Computed values

We ran DFT (PBEsol) on a single Ag adatom on Ir(110) (remark: the same calculation in r2SCAN+rVV10 missed its lab check on metal adatoms) and found that its energy change on adsorbing an isolated atom on the surface (negative if bound) is -3.455 eV.

We ran RPBE on In grain-boundary diffusion in the (11-21)[1-100] symmetric tilt GB of HCP Ru (remark: the same calculation in r2SCAN missed its lab check) and found that its energy of substitutional In relative to the lowest-energy In configuration there is 0.00 eV and its relative stability of the In_Ru–V_Ru pair (energy above the most stable In state there) is 1.21 eV.

We ran HSE06-D3(BJ) on the band of the Si-O stretch of OH bonded to Hf and Si (one mode per cell) at the reacting site after the step O-HfCl3* + H2Se → O-HfCl2(SeH)* + HCl (earlier: HfCl4 binds at O-H and loses Cl as HCl) on SiO2(101) (α-cristobalite, 4.9 single silanols/nm²) (simulation cell of 1.6 nm²) (remark: such values missed their lab check in r2SCAN+rVV10; the product may have lower forms) and found that its vibrational frequency in the harmonic approximation is 830 1/cm.

When a single Cu adatom on Al(111) with Ag in a quarter of its top layer is calculated with transition-state theory on r2SCAN+rVV10 (remark: not checked against measurements; the added element's arrangement is assumed; the prefactor is assumed, and may be tenfold off), the kex per path, adatom ↔ surface atom (T = 25 °C) is 15000 s⁻¹, the kex per path, adatom ↔ surface atom (T = 100 °C) is 680000 s⁻¹, the kex per path, adatom ↔ surface atom (T = 250 °C) is 5.3e+07 s⁻¹ and the kex per path, adatom ↔ surface atom (T = 400 °C) is 6e+08 s⁻¹.

We ran DFT (PBEsol) on antipolar orthorhombic (Pbca) Hf0.5Zr0.5O2 with Sc on 3.12% of the cation sites and F on 1.56% of the anion sites (stress-free, one quasi-random Zr16Hf15ScO63F cell) (remark: not checked against measurements) and found that its E − E_Pca2_1 is -12.7 meV per formula unit.

We ran r2SCAN+rVV10 on one N atom on a suspended h-BN monolayer with a V_B whose 3 rim atoms are O-substituted (remark: r2SCAN+rVV10 missed the one such barrier measured; the highest hop lies on one face, not in the crossing; the atom probably desorbs more easily than it passes; the top is a crossing of two spin states, not a saddle; changing places with one of the sheet's atoms may be far easier; a lower state that displaces an atom of the sheet isn't counted) and found that its activation energy for passage through the sheet from the lowest-energy site is 1.30 eV.

When a Zn atom (neighbours O at 1.89, 2.00 and 2.07 Å; H at 1.56 Å; nearest metal Zn at 2.71 Å; 1.56 Å from the defect) at an O vacancy holding one H (charge -1; as H on metal; the missing O was bonded to 2 In and 1 Zn; nearest metals In at 1.8 Å, In at 1.9 Å, Zn at 2.2 Å, Ga at 3.3 Å and Zn at 3.5 Å) in amorphous phase of InGaZnO4 (3 K/ps quench) is calculated with HSE06 ΔSCF on r2SCAN geometries (remark: not checked against measurements; a learned potential made the glass; it may ionize in a larger cell; metals trap two of the electrons, and in HSE06 such forms are almost never as stable as charge +1; without the cell's charged background, about 0.2 eV higher per unit of positive charge), the XPS chemical shift ΔEb of the Zn 2p level relative to its mean in the defect-free film is 0.05 eV.

We ran one-shot HSE06 on r2SCAN+rVV10 orbitals and geometries on a freestanding Hf0.5Zr0.5O2 membrane with (001) faces and 8 cation layers, derived from the tetragonal P42/nmc polymorph (cations ordered in alternating Hf and Zr planes, 2 H2O added to each face of the 26 Å² surface cell, Miller indices for a 3.6 × 3.6 × 5.2 Å cell) (remark: not checked against measurements; it may have no barrier to the lower form; sensitive to the arrangement of H; only metastable; the k-mesh can miss a band edge) and found that its ionization energy (IE) on the side with the higher vacuum energy is 6.71 eV, its IE (lower-E_vac face) is 5.88 eV, its EEA on the high-vacuum-level side of the film is 1.30 eV, its lower-vacuum-level-side electron affinity is 0.47 eV and its theoretical electronic band gap (counting any surface states) is 5.4 eV.

We ran DD-PBE0 on HSE06 geometries on a nearest-neighbor Ca_Al–Cu_i pair in alpha-Al2O3 (charge +1, spin 1/2, about C1 symmetry, nucleus: Ca with 6 O at 2.06 to 2.31 Å, part of the defect, 3.86 Å from the atom with the most spin) and found that its quadrupole coupling constant e²qQ/h of ⁴³Ca is -4.12 MHz and its Voronoi spin population of the atom is 0.002 electrons.

We ran rev-vdW-DF2 on solid Er(C14H26NO2)3 (C14H26NO2 has SMILES COCCN=C(C=C([O-])C(C)(C)C)C(C)(C)C) (molecular crystal, space group P21/c, Z = 4 in the primitive cell) (remark: this method missed its lab check on differences between like compounds; this functional's sublimation energies depend on the pseudopotentials) and found that its magnitude of the static lattice energy (vibrations neglected) is 190.4 kJ mol⁻¹, its molar enthalpy of sublimation at T = 298 K, taken as the electronic sublimation energy minus 2RT is 185.4 kJ mol⁻¹, its crystal dissociation energy into unrelaxed monomers is 200.8 kJ mol⁻¹ and its molecular relaxation energy (gas-phase minimum minus isolated molecule at its crystal geometry) is -10.4 kJ mol⁻¹.

We ran r2SCAN meta-GGA on an additional O atom in a-NbN (in one cell, at the highest saddle of the easiest endless path, with nearby atoms Nb 2.09, Nb 2.13, Nb 2.21, Nb 2.29, Nb 2.36 Å away) (remark: a learned potential made the glass) and found that its Bader charge on O is -1.34 e, its approximate partial molar volume of oxygen (per atom) is 9.3 Å³ and its largest single-atom displacement in the host matrix (species: N) is 2.16 Å.

We ran binary-encounter-Bethe (BEB) theory on G0W0 levels//ωB97X-D3(BJ) on gaseous PtCl (name: platinum monochloride) (remark: not checked against measurements) and found that its σ_ion (total, electron impact, 10 eV) is 0.110 Å², its σ_ion (total, electron impact, 12 eV) is 0.999 Å², its σ_ion (total, electron impact, 15 eV) is 2.85 Å², its σ_ion (total, electron impact, 20 eV) is 5.47 Å², its σ_ion (total, electron impact, 30 eV) is 8.61 Å² and its σ_ion (total, electron impact, 50 eV) is 10.9 Å².

We ran r2SCAN+rVV10//rev-vdW-DF2 on the reaction SiH2Cl2* → SiH2Cl* + Cl* on Ni/Si-terminated NiSi(111) precovered with 1.9 (EtCp) per nm² (1.54 nm² cell) (remark: the same calculation in rev-vdW-DF2 missed its lab check on clean surfaces' barriers; any barrier to entering the layer is left out; only an estimate, as no saddle converged; the top lies below the separated reactants or products) and found that its TS energy vs. gas-phase reactant is -0.52 eV.

When gaseous MnCp(C2H4)(CO)2 (name: dicarbonyl(cyclopentadienyl)(ethylene)manganese) is calculated with binary-encounter-Bethe (BEB) theory on G0W0 levels//ωB97X-D3(BJ) (remark: not checked against measurements), the σ_ion (total, electron impact, 50 eV) is 25.7 Å², the σ_ion (total, electron impact, 70 eV) is 27.8 Å², the σ_ion (total, electron impact, 100 eV) is 27.6 Å², the σ_ion (total, electron impact, 200 eV) is 22.8 Å², the σ_ion (total, electron impact, 500 eV) is 13.9 Å² and the σ_ion (total, electron impact, 1000 eV) is 8.54 Å².

We ran r2SCAN meta-GGA on an O atom (bonded to 2 In, 1 Ga and 1 Zn; 3.33 Å from the defect) at interstitial H (charge -1; as H on metal; nearest metals In at 1.8 Å, Ga at 2.5 Å, Zn at 2.7 Å, In at 3.0 Å and Ga at 3.1 Å) in amorphous oxide with a metal composition of In:Ga:Zn = 3:2:1 (remark: not checked against measurements; a learned potential made the glass; usually not the lowest form at this charge; without the cell's charged background, about 0.2 eV higher per unit of positive charge; with the core hole its sign may differ) and found that its O 1s XPS binding energy shift (initial-state approximation) referenced to the mean of all O sites in the defect-free film is 0.13 eV and its initial-state chemical shift of the O 1s XPS binding energy from the same atom's defect-free value is 0.04 eV.

We ran PBEsol ΔSCF on r2SCAN+rVV10 geometries on a C atom (bonded to 3 H and Si; one of 6 alike) of intact adsorbed SiMe3(NHSiMe3) on non-crystalline HfO2 carrying 6.7 fluorine atoms per nm² of surface (0.84 nm⁻² coverage) (remark: its lab check passed, but had no case like this; one small patch, and a learned potential made the glass; the surface is metastable, as it has a lower form) and found that its EB(C 1s) (adsorbate-free surface E_vac = 0, calibrated to one experimental line) is 289.84 eV.

We ran LAK on r2SCAN geometries on an O atom (bonded to 1 Ga and 2 Zn; 3.80 Å from the defect) at interstitial H (charge -1; as a hydroxyl; nearest metals Zn at 2.5 Å, Zn at 2.6 Å, In at 2.7 Å, In at 2.8 Å and In at 3.1 Å) in amorphous oxide with a metal composition of In:Ga:Zn = 1:3:6 (remark: such values missed their lab check; a learned potential made the glass; metals trap two of the electrons, and in HSE06 such forms are almost never as stable as charge +1) and found that its ¹⁷O C_Q is 4.46 MHz.

When an In atom (with a share of the trapped electrons; neighbours O at 2.12, 2.25, 2.26 and 2.37 Å; nearest metal Ga at 2.51 Å; 3.59 Å from the defect) at interstitial H (charge -1; as a hydroxyl; nearest metals Zn at 2.3 Å, Zn at 2.4 Å, In at 2.6 Å, Ga at 2.6 Å and Ga at 2.7 Å) in amorphous oxide with a metal composition of In:Ga:Zn = 2:3:1 is calculated with r2SCAN meta-GGA (remark: a learned potential made the glass; metals trap two of the electrons, and in HSE06 such forms are almost never as stable as charge +1; includes a lasting rearrangement of the glass), the ns(defect) − ns(no defect) within the same atom's sphere is 0.17.

When an ordered monolayer of the phosphonic acid C18H39O3P (R-PO(OH)2 → RPO3H* + ½ H2, R = octadecyl) on clean β-Mo2N-structure W2N(001), tetragonal phase (packing density 3.64 molecules/nm², 2 per supercell) is calculated with r2SCAN+rVV10 on rev-vdW-DF2 geometries (remark: not checked against measurements), the surface work function prior to functionalisation is 3.92 eV.

When the reaction RhCp(CO)2* + O* → Rh(cyclo[CCHCHCHCH])(CO)2* + OH* on Rh(100) is calculated with optB88-vdW//rev-vdW-DF2 (remark: this method puts whole depositions too far uphill; an adsorbate's ring lies on the surface, and has nearly left its metal), the ΔE_rxn (species adsorbed separately) is -0.65 eV.

When an ordered monolayer of the sulfonic acid C4H10O3S (R-SO3H → RSO3* + H*, R = butyl, H* on a surface anion) on bare tetragonal SrTiO3(001), SrO-ended (packing density 2.2 molecules/nm², 2 per supercell) is calculated with BEEF-vdW on rev-vdW-DF2 geometries (remark: not checked against measurements), the average reaction energy per adsorbate (uncoated surface and gas as reference, negative = favourable) is -3.14 eV.

We ran rev-vdW-DF2 on the Ni2Al3(10-11) surface reaction AlH(N(CH3)3) → AlH + N(CH3)3 (Al termination, all species adsorbed) (remark: this method puts whole depositions too far uphill) and found that its ΔE_rxn (species adsorbed separately) is -0.15 eV.

When the band of the bend of CH bonded to two C and Si (mixed with the C-C stretch of CH bonded to two C; the 2nd highest in wavenumber of 3 such; one mode per cell) at the reacting site after the step Si-H* + CoCp2 → Si-C5H5* + CoH(C5H5) on H-saturated Si(100)-2×1 (two H per dimer, one on each Si) (simulation cell of 1.2 nm²) is calculated with r2SCAN+rVV10 (remark: the product may have lower forms), the contrib. of named motion to band is 38 %.

When O-site vacancy in amorphous quaternary In–Hf–Zn–O, In:Hf:Zn = 3:1:2 (mean across sites) is calculated with HSE06 (relaxed in HSE06) + transition-state theory with r2SCAN prefactors (remark: a learned potential made the glass; not checked against measurements), the common logarithm of the vacancy jump frequency in s⁻¹ over the lowest barrier, charge state +2, at 100 °C is 5.5.